compound; space group; system; method; remark; result; experiment
RbCdCO₃F; P6̄c2; Cs-for-Rb substitution (CsRb), 1 in 6; OFR2; doubtful: it includes the strain energy of another functional's geometry; substitution energy E_sub 0.08 eV; -
Li₈PtO₆; R3̄; N-for-O substitution (NO), 16.7% N; GGA-PBEsol; -; "total spin magnetic moment of the cell 1 Bohr magnetons; maximum local spin moment 0.489 Bohr magnetons"; -
Hf₂NiSi₂(100) slab; P4/mbm; 6.1 Å film; HSE; -; calculated direct band gap 0.311 eV; -
Zr₄GaSi; I422; In-for-Ga substitution (InGa), 1 in 4; r²SCAN; -; substitution energy E_sub 1.16 eV; -
Co2PdAl3; P4/mmm; (110) surface, 4.0 Å film; GAM; doubtful: it includes the strain energy of another functional's geometry; surface energy per unit area 2.29 J m⁻²; -
NiSi; Pmmn; (100) surface, 7.4 Å film; LDA; -; electron work function 4.90 eV; NiSi (Pnma): work function = 4.84 eV (approximate value)
Hf₆AuAs₂(101̄0) slab; P6̄2m; 6.4 Å film; r²SCAN; -; near-Fermi-level density of states (DOS, window half-width ≈ 0.2 eV) 0.939 states/eV per atom; -
Y₂Co₂Ga(100) slab; Cmmm; 7.4 Å film; GGA-PBEsol; -; surface energy per unit area 1.61 J m⁻²; -
Sr₂Ga₃; Cmcm; -; AM05; doubtful: it includes the strain energy of another functional's geometry; formation energy -0.44 eV atom⁻¹; -
TaSnPt₂Se₈; Pm; two-dimensional crystal, 2 layers; r²SCAN; -; near-Fermi-level density of states (DOS, window half-width ≈ 0.2 eV) 0.291 states/eV per atom; -
HfV2B6; P-31m; C substituting for B, 1 in 18; r²SCAN; -; substitution energy E_sub 1.94 eV; -
TiCoAl₂(112̄0) slab; R3̄m; 8.3 Å film; EAM (force field); -; surface energy per unit area 1.29 J m⁻²; -
Ca₃SiS; Imma; -; mBJ; -; conduction-band effective mass 0.81 m_0; -
Hf₃Ta₄NbC₈; P2/m; P-for-C substitution (PC) (next to 3 Hf, 1 Nb and 2 Ta), 1 in 16; BEEF-vdW; -; near-Fermi-level density of states (DOS, window half-width ≈ 0.4 eV) 0.293 states/eV per atom; -
CoPt₂(110) slab; I4₁/amd; 4.0 Å film; PBEsol+SOC; -; surface energy per unit area 2.40 J m⁻²; -
AgCuHgGeTe₄; I4̄; neutral Ge-on-Ag antisite defect (GeAg), 32-atom cell, from the pure elements; GGA-PBEsol; -; E_f 1.22 eV; -
V₃Cr₃Mn₂; Pmmm; -; HSEsol; -; near-Fermi-level density of states (DOS, window half-width ≈ 0.4 eV) 0.423 states/eV per atom; -
V₂MoO₆; P4₂/mnm; -; HISS; doubtful; calculated direct band gap 0.417 eV; -
Ta₃AsP₂(112̄0) slab; P6̄m2; 9.9 Å film; mBEEF; doubtful: it includes the strain energy of another functional's geometry; surface energy per unit area 2.35 J m⁻²; -
alpha-Ge₃N₄; -; Rh-for-Ge substitution (RhGe) (site 2 of 2), 1 in 12; GGA-PBEsol; -; "total spin magnetic moment of the cell 1 Bohr magnetons; maximum local spin moment 0.400 Bohr magnetons"; -
Hf₃Zr₂Ti₂N₇; C2/m; -; HSE; -; near-Fermi-level density of states (DOS, window half-width ≈ 0.4 eV) 0.333 states/eV per atom; -
Nb₄Mn₆SiGe; P3̄m1; -; LDA; doubtful: it includes the strain energy of another functional's geometry; energy of mixing ΔE_mix (reference states: Nb₂Mn₃Ge and Nb₂Mn₃Si, both in space group P63/mmc) 0.579 meV per atom; -
Sn₂Ge₃SSe₄; Cm; Tl-for-Sn substitution (TlSn) (next to 6 Se), 1 in 6; HSE; -; calculated E_gap (HOMO-LUMO) 0.000 eV; -
Sr3Pd2Ge4; C2/m; -; HISS; -; calculated band-gap energy 0.00 eV; -
TaNb₄Ga₃; C2/c; neutral vacancy on the Ta sublattice (VTa), 32-atom cell, from the pure elements; optB88-vdW; doubtful: it includes the strain energy of another functional's geometry; E_f 2.09 eV; -
Ru2CuAl3; -; (010) film, about 12 Å thick ({110} on the underlying cubic axes); GGA-PBEsol; -; electron work function 4.83 eV; -
Ca₂CdBi₂; Cmc2₁; -; PET-OMAD-S (machine-learned potential); -; atomic volume 30.0 A^3/atom; -
Y3Rh2AuIn3; P31m; neutral Rh vacancy, 27-atom cell; r²SCAN; -; near-Fermi-level density of states (DOS, window half-width ≈ 0.4 eV) 0.614 states/eV per atom; -
BiTeS(010) slab; C2/m; 4.3 Å film; PBEsol+D3; -; CBM depth below vacuum 4.18 eV; -
Ba₂V₂O₅; P4/mmm; neutral vacancy on the vanadium sublattice (v_V), 36-atom cell, from the pure elements; GGA-PBEsol; doubtful: the cells may be in different spin or electronic states, so their differences needn't come from the stated change; E_f 1.60 eV; -
CoNi₃Cu₂(110) slab; P4mm; 7.0 Å film; GAM; -; "near-Fermi-level density of states (DOS, window half-width ≈ 0.2 eV) 1.369 states/eV per atom; maximum local spin moment 2.026 Bohr magnetons"; -
Ni5Cu6; C2/m; -; EAM (force field); -; bulk modulus K 153 GPa; -